HoMnO3 (Pnma) by r2SCAN+U -> bulk modulus 179 GPa
Zr2TiIn3 (Cmmm) by r2SCAN -> bulk modulus 97 GPa